Computed values

Calculations on hexagonal cobalt (P6_3/mmc) (under a constant hydrostatic pressure of 8 GPa, in tension along [0001], other stresses relaxed, stress and strain counted from the hydrostatic state) with DFT-PBEsol yield a minimum phonon frequency over q-points commensurate with a small supercell at a tensile strain of 7.5% (excluding acoustic modes at Γ, imaginary given as negative) of 2.98 THz and a minimum phonon frequency over q-points commensurate with a small supercell at a tensile strain of 10% (excluding acoustic modes at Γ, imaginary given as negative) of 1.66 THz. With DFT-r2SCAN, we obtain for hexagonal tungsten carbide (P-6m2) (WC-type structure, in compression along [0001], other stresses relaxed) a frequency of the softest non-translational phonon mode in a small supercell under 18% compressive strain (negative values denote imaginary modes) of -1.03 THz.